{"formula": "Fe-Ni compound Fe2Ni", "sg": "I4/mmm", "case": "under an applied pressure of 4.5 GPa", "xc": "PBEsol", "density of states within about 0.2 eV of the Fermi energy [states/eV per atom]": 0.801, "⟨vF⟩ [10⁵ m/s]": 3.522, "near-EF spin polarization [%]": -0.71, "largest atomic spin magnetic moment [Bohr magnetons]": 2.319}
{"formula": "AlGa2PAs2", "sg": "I-4m2", "xc": "PET-OMAD-S+D3(BJ) (machine-learned potential)", "remark": "without LO-TO splitting", "top zone-centre optical mode [cm-1]": 390}
{"formula": "Pt3NiAl4", "sg": "R3", "case": "-1% uniaxial strain along [1-100]", "xc": "PBEsol", "avg. transverse strain εT [%]": 0.331}
{"formula": "MoSeTe", "sg": "P63mc", "xc": "PBE+D3(BJ)", "bulk elastic modulus [GPa]": 54}